F7Tl3W (space group R3m); r²SCAN+U; volume 18.6 Å³/atom
Pt2Zn2Zr (space group P21/m); r2SCAN (remark: metallic, and in good metals electrons carry most of the heat); bulk over shear modulus 3.77; longitudinal sound speed 4.23 km/s; transverse sound speed 1.87 km/s; mean sound speed 2.11 km/s; Debye temperature 251 K; minimum lattice thermal conductivity 0.70 W/(m K)
Al7Mg12Sr2 (space group P-3); r2SCAN; unscreened plasma energy of free electrons 4.71 eV; least unscreened plasma energy over polarisations 3.90 eV; lowest plasmon 11.91 eV; plasmonic quality −ε1/ε2 at 633 nm 0.66; sunlight absorbed by an opaque piece 26 %; daylight through a 10 nm film 14 %
BrGaTe (space group Cmc21); r²SCAN + spin-orbit coupling; valence spin splitting 42 meV; valence spin splitting coefficient α 0.99 eV Å; conduction spin splitting 33 meV
RbPd2Se3 (space group R-3m); HSE06; calculated band gap 1.29 eV
Rh2SbY5 (space group I4/mcm); r2SCAN; electrons per atom (filled shells, Sb 5p) 3.9; band centre from the Fermi level (filled shells, Sb 5p) -3.15 eV
BiCuIn (space group F-43m); r2SCAN; states at the Fermi level per eV per atom of its element (Cu 3d) 0.12; states at the Fermi level per eV per atom of its element (In 5s) 0.21; states at the Fermi level per eV per atom of its element (In 5p) 0.35; states at the Fermi level per eV per atom of its element (Bi 6s) 0.078; states at the Fermi level per eV per atom of its element (Bi 6p) 0.43
C6H4O2NCl (space group P-1); r²SCAN+rVV10; energy above hull 268 meV/atom; cohesive energy 5.15 eV/atom; density 1.76 g/cm³